DFT results

We ran DFT (LDA) on TiTaNb2 [Pmmm, No. 47] and found that its mean density of states in a window of roughly ±0.2 eV centred on EF is 1.581 states/eV per atom and its average band velocity magnitude at EF is 4.212 10⁵ m/s.
We ran DFT (r2SCAN) on W4Ti3 [I4mm, No. 107] and found that its mean density of states in a window of roughly ±0.2 eV centred on EF is 0.807 states/eV per atom, its spin polarization near EF is 6.87 % and its maximum atom-resolved spin moment is 0.723 Bohr magnetons.
When AgLiTcCl6 [R3, No. 146] is calculated with optB88-vdW, the mean density of states in a window of roughly ±0.2 eV centred on EF is 1.191 states/eV per atom.
We ran DFT (PBE) on Sc4Fe2InAl [Pmmm] (-1.2% biaxial strain in the (010) plane) and found that its mean density of states in a window of roughly ±0.2 eV centred on EF is 0.371 states/eV per atom, its strain energy per atom is 3.069 meV/atom and its mean biaxial stress (tension positive) is -2.202 GPa.
When alpha-Ti2O3 (uniaxial strain ε = +0.5% along [0001]) is calculated with DFT (LDA) (remark: doubtful), the mean density of states in a window of roughly ±0.2 eV centred on EF is 0.427 states/eV per atom.
When AlBCSe [P3m1, No. 156] (lattice parameters set to AlBCS values) is calculated with rev-vdW-DF2, the mean density of states in a window of roughly ±0.2 eV centred on EF is 0.240 states/eV per atom and the average band velocity magnitude at EF is 9.798 10⁵ m/s.
When CuFeI4 [Cm, No. 8] is calculated with rev-vdW-DF2, the mean density of states in a window of roughly ±0.2 eV centred on EF is 1.083 states/eV per atom, the spin polarization near EF is -38.49 % and the maximum atom-resolved spin moment is 3.353 Bohr magnetons.
We ran DFT (PBE) on fluorite-type NiSi2 ((110) plane strained biaxially by -1.6%) and found that its mean density of states in a window of roughly ±0.2 eV centred on EF is 0.302 states/eV per atom, its average band velocity magnitude at EF is 6.594 10⁵ m/s, its strain energy per atom is 4.759 meV/atom and its mean biaxial stress (tension positive) is -3.692 GPa.
When Ag4AsF [R-3m, No. 166] (lattice parameters set to Na4AsF values) is calculated with DFT (PBEsol), the mean density of states in a window of roughly ±0.2 eV centred on EF is 0.199 states/eV per atom.
We ran DFT (PBE) on MnCoTe2S2 [Pm, No. 6] and found that its mean density of states in a window of roughly ±0.2 eV centred on EF is 0.697 states/eV per atom, its spin polarization near EF is 22.31 % and its maximum atom-resolved spin moment is 2.223 Bohr magnetons.
When MnCo6Pt [P4/mmm, No. 123] is calculated with DFT (PBEsol) (remark: doubtful), the mean density of states in a window of roughly ±0.2 eV centred on EF is 1.135 states/eV per atom, the spin polarization near EF is -54.08 % and the maximum atom-resolved spin moment is 2.492 Bohr magnetons.
We ran DFT (PBEsol) on WGe2 [I4/mmm] (at 3 GPa) and found that its mean density of states in a window of roughly ±0.2 eV centred on EF is 0.274 states/eV per atom and its average band velocity magnitude at EF is 4.675 10⁵ m/s.
We ran DFT (PBE) on IrRh2Sn [I4/mmm] and found that its mean density of states in a window of roughly ±0.2 eV centred on EF is 1.206 states/eV per atom and its average band velocity magnitude at EF is 2.127 10⁵ m/s.
We ran rVV10 on Si4CGe3 [Amm2, No. 38] (uniaxial strain ε = -0.8% along [010]) (remark: doubtful) and found that its mean density of states in a window of roughly ±0.2 eV centred on EF is 0.122 states/eV per atom.
We ran optB88-vdW on NbPI [P-6m2, No. 187] and found that its mean density of states in a window of roughly ±0.2 eV centred on EF is 1.095 states/eV per atom.
When Cd2SSe [R-3m, No. 166] is calculated with DFT (PBE) (remark: doubtful: the average over energy may be far from the value at the Fermi level itself, and can even change the other way), the mean density of states in a window of roughly ±0.2 eV centred on EF is 0.112 states/eV per atom.
When HfZr2Ni3Al3 [Amm2, No. 38] ((001) plane strained biaxially by +2.25%) is calculated with DFT (PBE), the mean density of states in a window of roughly ±0.2 eV centred on EF is 0.494 states/eV per atom.
We ran DFT (PBE) on ZrAl [Pm-3m] (on the lattice of ZrRh) and found that its mean density of states in a window of roughly ±0.2 eV centred on EF is 1.052 states/eV per atom and its average band velocity magnitude at EF is 3.497 10⁵ m/s.
We ran DFT (PBE) on HfZrTi2Si4 [Pm, No. 6] (uniaxial strain ε = +1.5% along [001]) and found that its mean density of states in a window of roughly ±0.2 eV centred on EF is 0.315 states/eV per atom, its strain energy per atom is 1.827 meV/atom and its uniaxial stress (tension positive) is 2.361 GPa.
When TaVCN [Pmm2] (-0.75% uniaxial strain along [100]) is calculated with rSCAN, the mean density of states in a window of roughly ±0.2 eV centred on EF is 0.639 states/eV per atom.
When NbW2Si6 [C222] (+3% uniaxial strain along [100], other dimensions held) is calculated with DFT (r2SCAN), the mean density of states in a window of roughly ±0.2 eV centred on EF is 0.240 states/eV per atom, the strain energy per atom is 14.99 meV/atom and the uniaxial stress (tension positive) is 11.14 GPa.
When MoAs2 [C2/m, No. 12] (+1.8% shear, axes [001] and [010]) is calculated with DFT (LDA), the mean density of states in a window of roughly ±0.2 eV centred on EF is 0.337 states/eV per atom, the strain energy per atom is 1.300 meV/atom and the stress in shear is 1.415 GPa.
We ran DFT (LDA) on VNbCSi [R3m, No. 160] and found that its mean density of states in a window of roughly ±0.2 eV centred on EF is 0.920 states/eV per atom and its average band velocity magnitude at EF is 3.426 10⁵ m/s.
We ran SCAN on AuSn8Sb [C222, No. 21] ((001) plane strained biaxially by -2.4%) (remark: doubtful: the k-mesh, or the interpolation on it, may be too coarse) and found that its mean density of states in a window of roughly ±0.2 eV centred on EF is 0.464 states/eV per atom.
We ran DFT (PBE) on FeCo2Si6 [P-3m1, No. 164] (uniaxial strain ε = -1% along [0001]) and found that its mean density of states in a window of roughly ±0.2 eV centred on EF is 0.522 states/eV per atom.
We ran DFT (PBE) on TiCu [P-6m2, No. 187] and found that its mean density of states in a window of roughly ±0.2 eV centred on EF is 1.069 states/eV per atom and its average band velocity magnitude at EF is 2.931 10⁵ m/s.
When a nanosheet of ZrSnSe4 (lattice parameters set to TiSnSe4 values) is calculated with WC, the mean density of states in a window of roughly ±0.2 eV centred on EF is 0.187 states/eV per atom.
When La2FeAlO6 [P4/mmm, No. 123] (at p = 1.5 GPa) is calculated with RPBE, the mean density of states in a window of roughly ±0.2 eV centred on EF is 0.290 states/eV per atom and the spin polarization near EF is -53.93 %.
When Ag2YTe2F [Cmmm, No. 65] (lattice parameters set to Na2YTe2F values) is calculated with DFT (PBE), the mean density of states in a window of roughly ±0.2 eV centred on EF is 0.167 states/eV per atom.
When TiNi [P-6m2, No. 187] (lattice parameters set to TiCu values) is calculated with DFT (PBEsol), the mean density of states in a window of roughly ±0.2 eV centred on EF is 1.640 states/eV per atom, the average band velocity magnitude at EF is 2.428 10⁵ m/s and the maximum atom-resolved spin moment is 0.000 Bohr magnetons.
We ran DFT (PBEsol) on Co2PtNi [Cmmm, No. 65] (-2.25% [001] uniaxial strain, lateral dimensions fixed) and found that its mean density of states in a window of roughly ±0.2 eV centred on EF is 1.064 states/eV per atom, its average band velocity magnitude at EF is 3.323 10⁵ m/s, its spin polarization near EF is -64.16 %, its maximum atom-resolved spin moment is 1.659 Bohr magnetons, its strain energy per atom is 9.412 meV/atom and its uniaxial stress (tension positive) is -11.85 GPa.
When PtNiTe2 [P-3m1, No. 164] (uniaxial strain ε = -1.5% along [1-100]) is calculated with DFT (PBEsol), the mean density of states in a window of roughly ±0.2 eV centred on EF is 0.639 states/eV per atom.